Calculated properties

α-quartz SiO₂(0001) surface with 9.7 geminal OH groups per nm², etch step (*O)2SiF2 + HCl(g) + H2O(g) → (*O)SiClF2 + *OH + H2O(g) (HCl breaking the Si-O back bond, with H2O as the proton's relay), 1.44 nm² supercell by rev-vdW-DF2//r2SCAN+rVV10 (remark: not checked against measurements; a proton is already shared or passed in the adsorbed state) -> combined adsorption energy E_ads of both molecules in the pre-reaction complex (negative if favourable) -1.12 eV